Si2Cl6 adsorbed on Co/Si-terminated CoSi(100) precovered with 2.6 acac per nm², 1.56 nm² cell, acac: acetylacetonate / rev-vdW-DF2 (remark: this method missed its lab check on clean surfaces; an adsorbed state may be short-lived; the clean surface's cell may differ in width; it binds differently on the clean surface) / change in adsorbate binding energy from the clean surface (positive = weakened, negative = strengthened) 1.21 eV
α-Al2O3 (R-3c), Hg on Al's site, charge +1, spin 1, about C3 symmetry, nucleus: Hg with 6 O at 2.06 to 2.17 Å, part of the defect and with the most spin / r2SCAN on HSE06 geometries / N↑ − N↓ in the atom's Voronoi cell 0.421 electrons
product complex of the gas-phase protolysis Ni(CH2CHCH2)Cp + CH3SH → Ni(CH2CHCH2)(CH3S) + CpH, singlet / ωB97X-D3(BJ) / Ni-C bond length (bond that breaks during the reaction) 2.16 Å / Mayer bond order (MBO) of the Ni–C bond cleaved during the reaction 0.84 / H-S bond length (bond that breaks during the reaction) 4.89 Å / Mayer bond order (MBO) of the H–S bond cleaved during the reaction 0.00 / d(Ni–S) for the bond formed by the reaction 2.16 Å / Ni-S Mayer bond order (bond formed by the reaction) 0.90
Rh(CH$_{2}$CHCH$_{2}$)(CH$_{2}$CHCH) on the (100) surface of rhodium / rev-vdW-DF2 / net atoms-in-molecules (AIM) charge of the adsorbate -0.37 e / adsorbate-induced work function change, one adsorbate per 1.16 nm² -0.87 eV / highest harmonic wavenumber of the adsorbate 3012 1/cm
amorphous SiO2 with 4.1 OH per nm², reaction O-H* + O-InCl2* → (O)2InCl* + HCl (later ligand exchange; following O-H* + InCl3 → O-InCl2* + HCl; the grafted In is bonded to one O and one OH of the surface), 1.45 nm² cell / r2SCAN+rVV10 (remark: one patch of a glass that a learned potential made; the saddle may be that of another motion) / outward dipole change Δμ per cell (TS − initial surface) 0.52 e Å
β-Si3N4(0001) with 6.0 NH2 and 6.0 NH per nm², band of the antisymmetric deformation of CH3 bonded to N (4 modes per cell) at the reacting site after the step N-Hf(NH2)(NMe2)2* + NH3 → N-Hf(NH2)2(NMe2)* + HNMe2 (earlier: Hf(NMe2)4 binds at N-H and loses NMe2 as HNMe2, then NH3 replaces the grafted group's NMe2 with NH2, releasing HNMe2), 1.5 nm² cell / r2SCAN+rVV10 (remark: not checked against measurements; the product may have lower forms) / per-cell infrared absorption intensity for light polarized normal to the surface 5.3 km/mol
decomposition HCOOH* → HCO* + OH* at 2.4 (Cp) nm⁻² precoverage on Mo(321), 1.67 nm² cell / r2SCAN+rVV10//rev-vdW-DF2 (remark: not checked against measurements; the layer rearranges into a lower form than its reference; the layer has a lower arrangement that the search missed) / ΔE$_{r}$ (each adsorbed species calculated separately) -1.73 eV
Rh(acac) + GeH$_{4}$ → RhH(GeH$_{3}$)(acac) (oxidative addition, gas phase), acac: acetylacetonate / ωB97X-D3(BJ) / second reactant's reacting Ge–H bond length 1.53 Å / MBO of the reacting Ge–H bond in reactant 2 0.96 / Hirshfeld (stockholder) charge of germanium in the second reactant 0.24 e
initially bare monoclinic HfO2(-111), then modified (O replaced by S: 3.1 per nm²), recoil ejection of HfS from the surface, kick along the outward normal to the group HfS as a whole with ligands that it shared with its neighbours, which has 4 Hf-O, 1 Hf-S and 1 S-Hf bonds to the surface and whose Hf lies 1.48 Å below the highest atom, 1.31 nm² cell at 0 K / HSE06 on r2SCAN geometries (remark: not checked against measurements) / unrelaxed removal energy of neutral HfS (all atoms fixed) 17.69 eV
N dopant at the O site of amorphous Ga-Zn-O with cation ratio Ga:Zn = 1:1, at an O site originally bonded to Ga at 1.85 Å, Ga at 1.86 Å, Ga at 1.87 Å / HISS (remark: a learned potential made the glass; not checked against measurements, and a related check on crystals missed; a single hole may be bound too weakly; one site in one model) / donor level (1+/0) below E$_{c}$ 2.09 eV / acceptor level (0/1-) below E$_{c}$ 1.55 eV / donor level (1+/0) above E$_{v}$ 1.98 eV / acceptor level (0/1-) above E$_{v}$ 2.52 eV
an O vacancy near the interface of amorphous SiO2 on β-Ga2O3(-201), 3.7 Å into the β-Ga2O3 from interface 1, at a site bonded to 3 Ga / hybrid DFT (HSE06) (remark: one site in one model) / net magnetic moment (spin only) in charge state 0 0.00 Bohr magnetons / d$_{min}$(Ga–Ga) across the vacancy, q = 0 2.58 Å
amorphous In-Ga-O with In:Ga = 2:1, O atom (bonded to 4 In at 2.07 to 2.39 Å), defect-free, quenched sample 8 / r2SCAN with semicore states (remark: such values missed their lab check; a learned potential made the glass) / electric quadrupole coupling constant C_Q of the O-17 nucleus 1.00 MHz
a single V adatom on Al(111) / r2SCAN+rVV10 / nearest-neighbour distance to Al at the preferred adsorption site 2.54 Å / adsorption height at the most stable site, measured from the clean surface's topmost atom 1.89 Å / adatom local spin magnetic moment, magnitude, by Hirshfeld analysis at the energetically most favorable site 3.43 Bohr magnetons
clean Co(0001), I atom (bonded to C, and to 2 Co of the surface) of intact adsorbed EtI, coverage 1.19 per nm² / PBEsol ΔSCF on r2SCAN+rVV10 geometries (remark: its lab check passed, but had no case like this; at best metastable, as a reacted form is lower) / I 3d5/2 core-level binding energy (CLBE, Fermi-level reference, aligned to one measured peak) 620.53 eV
cubic Y2O3 (Ia-3), Ti on Y's site, charge +2, spin 1/2, on the Y site with 6 O at a mean 2.28 Å, about C1 symmetry, nucleus: Y with 6 O at 2.21 to 2.39 Å, 2.32 Å from the atom with the most spin / hybrid DFT (HSE06) / N↑ − N↓ in the atom's Voronoi cell -0.008 electrons / PAW-sphere s spin population of the atom -0.001 electrons / atomic p spin population ρ$_{p}$ (PAW sphere) -0.005 electrons / atomic d spin population ρ$_{d}$ (PAW sphere) -0.009 electrons / N$_{f}$↑ − N$_{f}$↓ in the atom's PAW sphere 0.001 electrons
fourth transition state in the aqueous cleavage of the Si-O bond of Si(OSiH3)2(O⁻)-OSiH3 (a cluster model of SiO2 in an alkali) by water (helped by H3PO4), 3 further explicit waters, etchant at 1 mol/L, associative path; at this point: Si-O breaks / ωB97M-V/SMD//B3LYP-D4 / Si-O Wiberg bond order (bond to the leaving group) 0.23 / partial charge on the central Si from IAO population analysis 1.88 e / net atomic charge of the leaving O from IAO population analysis -0.86 e
Fe_Mo-V_Te defect pair in a free-standing 2H-MoTe$_{2}$ monolayer / hybrid DFT (HSE06) (remark: a hybrid suits the metal reservoir poorly; a lower bound, as the guest's own compounds aren't counted; not checked against measurements) / energy of formation when neutral, molybdenum-rich, taking iron from its bcc crystal 2.99 eV / energy of formation when neutral, tellurium-rich, taking iron from its bcc crystal 2.49 eV
polar orthorhombic (Pca21) Hf0.5Zr0.5O2 with Ba on 6.25% of the cation sites and compensating vacancies on 3.12% of the O sites, (111) film at 0% biaxial strain, one quasi-random Hf15Zr15Ba2O62 cell / r2SCAN+rVV10 / Ba effective coordination number 6.8 / average bond length l$_{av}$ of Ba 2.607 Å / Hf effective coordination number 6.6 / average bond length l$_{av}$ of Hf 2.126 Å / Zr effective coordination number 6.4 / average bond length l$_{av}$ of Zr 2.138 Å
amorphous Ga-Zn-O with Ga:Zn = 5:1, O atom (neighbours Ga at 1.83 Å (which has 4 O), Ga at 1.89 Å (5 O), Ga at 1.93 Å (3 O); 3.0 Å from the defect) at an O vacancy (charge 0; the missing O was bonded to 3 Ga; nearest metals Ga at 1.5 Å, Ga at 1.6 Å, Ga at 2.3 Å, Ga at 3.4 Å and Ga at 3.4 Å) / LAK ΔSCF on r2SCAN geometries (remark: not checked against measurements; a learned potential made the glass) / O 1s core-level shift (CLS) from the mean O binding energy in the pristine film -0.16 eV
monolayer penta-PdSe$_{2}$ (free-standing) containing Si_Se / rev-vdW-DF2 (remark: a lower bound, as the guest's own compounds aren't counted; not checked against measurements) / defect formation energy in the neutral charge state, Se-rich limit, bulk diamond-cubic Si as the Si reservoir 0.52 eV / defect formation energy in the neutral charge state, Pd-rich limit, bulk diamond-cubic Si as the Si reservoir 0.33 eV
amorphous In-Zn-O with In:Zn = 1:3, mean spectrum of 8 random O atoms, defect-free, quenched sample 7, 1 eV broadening, energy scale calibrated to ZnO's measured peak / LAK with a full core hole on r2SCAN geometries (remark: not checked against measurements; a learned potential made the glass) / σ$_{peak}$ of the O K-edge absorption (single peak) 0.92 Mb
splitting of Hf(HBr)(NH$_{2}$)Br$_{2}$* into Hf(NH$_{2}$)Br$_{2}$* + HBr* on the mixed hafnium/nitrogen-terminated HfN(100) surface / optB88-vdW//rev-vdW-DF2 (remark: the same calculation in rev-vdW-DF2 missed its lab check; a structure isn't fully relaxed; a bond is so stretched that an adsorbate may be little more than its pieces; freeing the products takes more than this barrier; the barrier may be far too high, as the path may not begin at the reactant's lowest pose; only an estimate, as no saddle converged; a reactant or product has no intact minimum) / E$_{a}$ from the adsorbed reactant 0.43 eV
(110) surface of germanium with one F atop every top-layer Ge atom, etch step (*Ge)GeF3 + Br(g) → *Ge• + GeBrF3(g) (Br• breaking the last Ge-Ge back bond; once the site has reacted with 2 F2), 1.36 nm² cell / RPBE//r2SCAN+rVV10 (remark: not checked against measurements; other bonds change too) / desorption energy (E$_{des}$) of the gas-phase product -0.52 eV
ordered Hf$_{0.5}$Zr$_{0.5}$O$_{2}$ (Pc), C$_{O}$, on the O site with 2 Hf + 2 Zr neighbours at a mean 2.19 Å, net spin 1 μB at charge +3 and 0 μB at charge +2 / HISS (remark: it has rearranged away from the named sites; the host also self-traps holes; such values missed their lab check) / vertical emission energy for radiative capture of a hole by the defect in charge state +2 2.34 eV / vertical absorption energy for exciting a valence band electron to the defect at charge +3 4.77 eV
gaseous Ru(C2Me2)(CO)4, name: (2-butyne)tetracarbonylruthenium / G0W0@ωB97X-D3(BJ)//ωB97X-D3(BJ) (remark: not checked against measurements) / ionisation energy of occupied level 19, counted from the highest, degenerate levels grouped 19.3 eV / ionisation energy of occupied level 20, counted from the highest, degenerate levels grouped 21.7 eV / ionisation energy of occupied level 21, counted from the highest, degenerate levels grouped 23.6 eV / ionisation energy of occupied level 22, counted from the highest, degenerate levels grouped 24.8 eV / ionisation energy of occupied level 23, counted from the highest, degenerate levels grouped 34.8 eV
gaseous Ru(allyl)Cl(CO)3, name: (allyl)tricarbonylchlororuthenium / binary-encounter-Bethe (BEB) theory on G0W0 levels//ωB97X-D3(BJ) (remark: not checked against measurements) / σ$_{ion}$ (total, electron impact, 10 eV) 0.215 Å² / σ$_{ion}$ (total, electron impact, 12 eV) 1.58 Å² / σ$_{ion}$ (total, electron impact, 15 eV) 4.17 Å² / σ$_{ion}$ (total, electron impact, 20 eV) 9.26 Å² / σ$_{ion}$ (total, electron impact, 30 eV) 17.4 Å² / σ$_{ion}$ (total, electron impact, 50 eV) 24.3 Å²
cubic hafnium carbide (HfC) (Fm$\bar{3}$m), Fe diffusion via vacancies, on Hf's site, paired with a vacancy of Hf / PBEsol on r2SCAN geometries (remark: not checked against measurements) / impurity–vacancy binding energy (positive if attractive) 1.27 eV
arsenic vacancy (V_As) in the vicinity of the HfO$_{2}$/GaAs(110) interface, 7.1 Å into the GaAs from interface 1, the upper (110) face of GaAs against HfO2, at a site bonded to 4 Ga / HISS (remark: one site in one model; a metastable level in HSE06; the same calculation in HSE06 missed its lab check) / defect transition level (+3/+2) above E$_{V}$ of GaAs 0.26 eV / defect transition level (+1/0) above E$_{V}$ of GaAs 0.98 eV / defect transition level (0/-1) above E$_{V}$ of GaAs 0.88 eV
OH⁻-mediated Si–Ge bond scission in the SiGe model cluster SiH$_{2}$(GeH$_{3}$)-GeH$_{3}$ in water, no further explicit waters, etchant at 1 mol/L, an alternative to the lowest path found, direct path with no adduct / r2SCAN-D4/SMD//B3LYP-D4 (remark: this method missed its lab check; with so few waters the barrier may be far off; ωB97M-V's barriers for Ge and SiGe are far above those from measured etch rates) / Gibbs free energy barrier at 25 °C (largest rise from the reactants or any preceding minimum) 29.5 kJ mol⁻¹
wurtzite AlN (P63mc), Be on Al's site next to C on N's site, charge +4, C1 symmetry, local vibrational mode: the 2nd highest of 3, shared by the defect's Be and C / RPBE at r2SCAN's lattice / vibrational wavenumber in the harmonic approximation using a cell with 72 sites and a single k point 1052 1/cm
a-In–Ga–Zn–O with cation ratio In:Ga:Zn = 2:1:3, O atom (neighbours Zn at 1.88 Å (which has 4 O), Zn at 1.91 Å (4 O), Zn at 1.93 Å (4 O); 2.98 Å from the defect) at an O vacancy (charge 0; the missing O was bonded to 2 In, 1 Ga and 1 Zn; nearest metals In at 2.3 Å, In at 2.4 Å, Zn at 2.5 Å, Ga at 3.0 Å and Zn at 3.2 Å), 1 eV broadening, energy scale calibrated to ZnO's measured peak / r2SCAN with a full core hole (remark: such values missed their lab check; a learned potential made the glass) / oxygen K-edge XAS onset (0.25 Mb cross-section threshold) 531.66 eV / absorption-weighted mean photon energy ⟨E⟩ at the O K edge from 528 to 548 eV 538.54 eV / O K-edge XANES peak energy (peak 1 of 2) 534.6 eV / position of the 2nd of 2 oxygen K-edge absorption peaks 542.9 eV
SiH$_{2}$OC(CH$_{3}$)(CHC(CH$_{3}$)(O))* → acac* + SiH$_{2}$* on Pt(111), acac: acetylacetonate / optB88-vdW//rev-vdW-DF2 (remark: not checked against measurements) / ΔE$_{r}$ (each adsorbed species calculated separately) 0.58 eV